Simulation summary

[MACE-MPA-0 (machine-learned potential)] Cd3HgS3Se (Cm): G_H = 14.21 GPa, modulus of elasticity (Hill average) = 38.73 GPa, ν_VRH = 0.363, speed of sound (longitudinal, polycrystalline) = 3.497 km/s, transverse elastic wave velocity in the polycrystal = 1.623 km/s, θ_D from elastic constants = 180.5 K
[SevenNet-0 (machine-learned potential)] TaRh (Pmma): G_H = 19.49 GPa, modulus of elasticity (Hill average) = 56.68 GPa, ν_VRH = 0.454, speed of sound (longitudinal, polycrystalline) = 3.977 km/s, transverse elastic wave velocity in the polycrystal = 1.153 km/s, θ_D from elastic constants = 155.1 K
[MACE-MPA-0 (machine-learned potential)] FeIr4Zn (P4/mmm) (remark: not the ground state): G_H = 114.4 GPa, modulus of elasticity (Hill average) = 296.5 GPa, elastic constant C11 = 496.2 GPa, elastic constant C12 = 102.4 GPa, elastic constant C13 = 177.1 GPa, elastic constant C33 = 298.9 GPa
[PET-MAD-S 1.6+D3(BJ) (machine-learned potential)] Cu2HfSSe2 (C2/m): G_H = 27.68 GPa, modulus of elasticity (Hill average) = 71.98 GPa, ν_VRH = 0.300, speed of sound (longitudinal, polycrystalline) = 3.730 km/s, transverse elastic wave velocity in the polycrystal = 1.993 km/s, θ_D from elastic constants = 245.5 K
[PET-OMAD-S (machine-learned potential)] La3Pt3P2 (Cmcm): G_H = 23.35 GPa, modulus of elasticity (Hill average) = 64.06 GPa, ν_VRH = 0.371, speed of sound (longitudinal, polycrystalline) = 3.362 km/s, transverse elastic wave velocity in the polycrystal = 1.520 km/s, θ_D from elastic constants = 182.6 K
[PET-MAD-S 1.6 (machine-learned potential)] Na3CuHg2Ge2S8 (C2): G_H = 12.00 GPa, modulus of elasticity (Hill average) = 33.09 GPa, maximum zone-centre vibrational frequency of the computational cell = 391.3 1/cm, ΔE_mix vs. I-42m Na2HgGeS4 and I-42m Cu2HgGeS4 = 24.54 meV per atom, ν_VRH = 0.379, speed of sound (longitudinal, polycrystalline) = 3.875 km/s
[PET-OMat-S (machine-learned potential)] Nb3ZnMgIn (I4/mmm): G_H = 39.47 GPa, modulus of elasticity (Hill average) = 106.9 GPa, maximum zone-centre vibrational frequency of the computational cell = 280.9 1/cm, ΔE_mix vs. P4/mmm Nb3ZnIn2 and P4/mmm Nb3ZnMg2 = -66.86 meV per atom, ν_VRH = 0.354
[PET-OMat-S (machine-learned potential)] Hf2CSb (P63/mmc): G_H = 72.22 GPa, modulus of elasticity (Hill average) = 185.8 GPa, elastic constant C11 = 222.1 GPa, elastic constant C12 = 109.6 GPa, elastic constant C13 = 103.0 GPa, elastic constant C33 = 231.8 GPa
[PBEsol] Ti2Si5C7 (R3m): G_H = 87.26 GPa, modulus of elasticity (Hill average) = 228.9 GPa, elastic constant C11 = 399.2 GPa, elastic constant C12 = 114.0 GPa
[MACE-MPA-0 (machine-learned potential)] CrFePd6 (P4/mmm): G_H = 75.54 GPa, modulus of elasticity (Hill average) = 196.3 GPa, elastic constant C11 = 278.8 GPa, elastic constant C12 = 75.78 GPa, elastic constant C13 = 131.6 GPa, elastic constant C33 = 229.5 GPa
[MACE-MPA-0 (machine-learned potential)] Co3Si7 (Im-3m): G_H = 84.35 GPa, modulus of elasticity (Hill average) = 216.2 GPa, elastic constant C11 = 288.9 GPa, elastic constant C12 = 103.0 GPa, elastic constant C44 = 79.05 GPa, ν_VRH = 0.281
[PET-OMat-S (machine-learned potential)] Cu4AlInS6 (Cm): G_H = 23.21 GPa, modulus of elasticity (Hill average) = 62.98 GPa, maximum zone-centre vibrational frequency of the computational cell = 410.2 1/cm, ΔE_mix vs. Imm2 Cu2AlS3 and Imm2 Cu2InS3 = 3.995 meV per atom, ν_VRH = 0.357, speed of sound (longitudinal, polycrystalline) = 4.978 km/s
[MACE-MPA-0 (machine-learned potential)] In2TeMoO8 (Cmmm): G_H = 70.93 GPa, modulus of elasticity (Hill average) = 185.0 GPa, ν_VRH = 0.304, speed of sound (longitudinal, polycrystalline) = 6.355 km/s, transverse elastic wave velocity in the polycrystal = 3.370 km/s, θ_D from elastic constants = 478.4 K
[PET-MAD-S 1.6 (machine-learned potential)] ZrSc2Sn (P4/mmm): G_H = 32.28 GPa, modulus of elasticity (Hill average) = 84.53 GPa, ΔE_mix vs. Pm-3m Sc3Sn and Pm-3m Zr3Sn = 25.64 meV per atom, ν_VRH = 0.309, speed of sound (longitudinal, polycrystalline) = 4.593 km/s, transverse elastic wave velocity in the polycrystal = 2.413 km/s
[MACE-MPA-0 (machine-learned potential)] Mn4Fe3CoAl4 (I4mm): G_H = 89.73 GPa, modulus of elasticity (Hill average) = 219.5 GPa, maximum zone-centre vibrational frequency of the computational cell = 313.8 1/cm, ΔE_mix vs. P4/nmm MnFeAl and P4/nmm MnCoAl = -6.545 meV per atom, ν_VRH = 0.223, speed of sound (longitudinal, polycrystalline) = 6.253 km/s
[MACE-MPA-0 (machine-learned potential)] Ti2V2SiC2 (C2/m) (remark: doubtful: it relaxed to a cell whose proportions differ from the given one's by over 8%): G_H = 69.30 GPa, modulus of elasticity (Hill average) = 173.6 GPa, maximum zone-centre vibrational frequency of the computational cell = 592.8 1/cm, ΔE_mix vs. C2/m Ti2V2C3 and C2/m Ti2V2Si3 = 171.8 meV per atom, ν_VRH = 0.253, speed of sound (longitudinal, polycrystalline) = 6.822 km/s